formula; system; theory; remark; molecular adsorption energy (negative if bound) [eV]
W (110), bare; "H2O adsorbed on a full inhibitor layer of (diethylamino)trimethylsilane (bound by SiMe3(NEt2) → SiC7H18N* + ½ H2; 2.0 per nm²), 1.48 nm² cell"; r2SCAN+rVV10; this method missed its lab check on layers' densities and losses; -0.32
aminated m-HfO2(001) (3.8 μ-NH2 and 3.8 μ-OH per nm²); "MoO2Cl2 adsorbed on a full inhibitor layer of aniline (bound by aniline + NH2* → C6H6N* + NH3; 3.8 per nm²), 1.06 nm² cell"; optB88-vdW//r2SCAN+rVV10; "not checked against measurements; the slab has a lower form"; -0.64
a-SiO2 slab with 4.1 surface OH per nm²; "HfCl4 adsorbed on a full inhibitor layer of phenylphosphonic acid (bound by PhPO3H2 + OH* → PC6H6O3* + H2O; 3.4 per nm²), 1.45 nm² cell"; optB88-vdW//r2SCAN+rVV10; "not checked against measurements; includes a rearrangement of the surface; one patch of a glass that a learned potential made; the slab has a lower form"; -1.50
bare TiN(100) slab; "Mo(CO)6 adsorbed on a full inhibitor layer of benzaldehyde (bound by benzaldehyde → benzaldehyde*; 2.2 per nm²), less one molecule per cell,, 1.78 nm² cell"; rev-vdW-DF2//r2SCAN+rVV10; "not checked against measurements; its electronic state is in doubt"; -0.72
Ru (0001), bare; "bis(cyclopentadienyl)dimethylhafnium adsorbed on a full inhibitor layer of 3-hexyne (bound by hexyne → C6H9* + ½ H2; 3.2 per nm²), 1.57 nm² cell"; rev-vdW-DF2//r2SCAN+rVV10; not checked against measurements; -0.58